According to GGA-PBEsol, trigonal AgCo in #156 (in the unit cell of CoCu) has an orbital magnetic moment of the most magnetic element of 0.063 μ_B. At the DFT-LDA level, tetragonal ZnPt4Fe in #123 shows an orbital magnetic moment of the most magnetic element of 0.043 μ_B, an isotropic Poisson ratio (VRH) of 0.339, an isotropic aggregate VP of 4.595 km/s, a polycrystalline transverse sound velocity of 2.268 km/s and a Debye characteristic temperature from elastic data of 316.2 K. According to DFT-LDA, tetragonal Ga2Co4FeMn in #123 has an orbital magnetic moment of the most magnetic element of 0.020 μ_B, an isotropic Poisson ratio (VRH) of 0.323, an isotropic aggregate VP of 6.293 km/s, a polycrystalline transverse sound velocity of 3.219 km/s and a Debye characteristic temperature from elastic data of 485.5 K. At the GGA-PBEsol level, B2 MnPd in Pm-3m (+2.4% biaxial strain in the (001) plane, other dimensions held) (remark: not the ground state) shows an orbital magnetic moment of the most magnetic element of 0.006 μ_B and a direction-averaged in-plane stress σip (positive for tension) of 5.955 GPa.